Computed values

TiSi3C4 (Pmm2), neutral vacancy on the silicon sublattice (site 2 of 2), 32-atom host supercell, chemical potentials taken from the elemental phases; MACE-MPA-0 (machine-learned potential); defect formation enthalpy ΔHf 5.8 eV
scandium aluminate (ScAlO3) (R3c), (11-20) facet, d_slab = 7.6 Å; r2SCAN meta-GGA; ⟨dNN⟩ 1.893 Å; slab thickness between the outermost nuclei 6.687 Å; smallest interatomic separation 1.799 Å
wurtzite magnesium oxide(10-10) surface, d_slab = 14.3 Å; r2SCAN meta-GGA; E_vac − E_CBM 2.1 eV; vs expt.: MgO (Fm-3m): electron affinity 0.85 eV
PtPdGeSi (Pmn21), neutral Pt-on-Ge antisite, 32-atom cell; DFT (PBEsol); D(E) averaged from about 0.4 eV below to about 0.4 eV above EF 0.260 states/eV per atom